DFT results

Crystal & Space group & Case & Functional & Remark & Result \\
\hline
tetragonal TiNiCuAl & No. 99 & - & EAM (force field) & doubtful: it relaxed to a cell whose proportions differ from the given one's by over 8%; without LO-TO splitting & highest Γ-point phonon frequency 286 1/cm \\
rhombohedral ordered Mg0.5Hg0.5S & No. 160 & - & MACE-MPA-0 (machine-learned potential) & - & cell volume per atom 25 Å^3/atom \\
rhombohedral Al7P3As2Sb2 & No. 160 & - & SevenNet-0 (machine-learned potential) & - & formation enthalpy -0.4 eV atom⁻¹ \\
ZnIn2S4 & - & 2D sheet, in-plane εxx = εyy = +2.4% & revPBE & doubtful & electron work function 4.4 eV \\
V2Nb3Ta2C7 & R3m & - & PET-OMat-S (machine-learned potential) & without LO-TO splitting & highest Γ-point phonon frequency 655 1/cm \\
rhombohedral Mg2BVO6 & No. 146 & - & GW (G0W0 from PBE) & - & calculated electronic band gap 5.2 eV \\
Cs4PtPd & R-3m & - & DFT-PBEsol & - & GH 5.12 GPa; VRH-averaged elastic modulus E 13.52 GPa; single-crystal elastic constant C11 18.99 GPa; single-crystal elastic constant C12 8.45 GPa; single-crystal elastic constant C13 10.11 GPa \\
B2 ZrRu & No. 221 & P = 8 GPa & WC & - & calculated electronic band gap 0.0 eV \\
monoclinic NbVO5 & No. 8 & -3.6% (001) biaxial strain & DFT-PBE & - & me* 1.65 m₀ \\
tetragonal W2N & No. 136 & - & DFT-r2SCAN & - & calculated electronic band gap 0.0 eV \\
Ag2TaNbO6 & R3 & - & SevenNet-0 (machine-learned potential) & - & single-crystal elastic constant C44 14.79 GPa; Poisson's ratio (Voigt–Reuss–Hill average) 0.426; polycrystalline longitudinal elastic wave velocity vl 4.420 km s⁻¹; transverse acoustic velocity vT in polycrystalline form 1.588 km s⁻¹; Debye temperature from elastic constants 230.2 K \\
HfWTaC3 & P3m1 & - & MS2 & doubtful: it includes the strain energy of another functional's geometry & formation enthalpy -0.5 eV atom⁻¹ \\
monoclinic Sc2NbSbO8 & No. 8 & - & DFT-PBEsol & without LO-TO splitting & highest Γ-point phonon frequency 854 1/cm \\
cubic Cd2Ge & No. 225 & - & DFT-PBEsol & - & lowest optical phonon frequency at Γ (imaginary shown as negative) 96.87 1/cm \\
orthorhombic Sr4ZrTi3O12 & No. 47 & P = 4 GPa & DFT-PBEsol & - & unit-cell edge length a 3.948 Å; unit-cell parameter b 5.545 Å; c-axis length 11.10 Å; density 5.314 g/cc; average nearest-neighbor distance 2.089 Å; distance from titanium to the closest atom in its first coordination shell 1.912 Å \\
orthorhombic Pb4Hf2V2O13 & No. 44 & - & PBE+U & - & total magnetic moment per atom 0.0 Bohr magnetons per atom \\
SiGe5N8 & I-4 & +1.5% biaxial strain in the (001) plane, other dimensions held & LAK & doubtful & orientationally averaged effective hole mass (harmonic average) 1.555 m₀ \\
Cs2AgCrCl6 & P-3m1 & - & DFT-PBE & - & lowest optical phonon frequency at Γ (imaginary shown as negative) 37.76 1/cm \\
tetragonal K2CuCl4 & No. 123 & - & WC & not the ground state & maximum spin magnetic moment on a single atom 0.480 Bohr magnetons \\
Ge2Bi3SbTe8 & - & 2D sheet, in-plane εxx = εyy = -3% & HSE06@PBE & - & calculated electronic band gap 1.1 eV \\
rhombohedral BaSnF6 & No. 148 & -0.75% (0001) biaxial strain & DFT-r2SCAN & - & calculated electronic band gap 6.3 eV \\
monoclinic ordered Ge0.625Si0.375 & No. 8 & uniaxial strain ε = +1.5% along [100] & Tersoff (force field) & - & E(ε) − E(0) 2.361 meV per atom; uniaxial tensile stress (negative in compression) 2.327 GPa \\
monoclinic PbMg5S3Se3 & No. 8 & - & PET-MAD-S 1.6+D3(BJ) (machine-learned potential) & - & incompressibility 48 GPa \\
rhombohedral LaBi2RuO6 & No. 146 & - & DFT-PBEsol & - & total magnetic moment per atom 0.1 Bohr magnetons per atom \\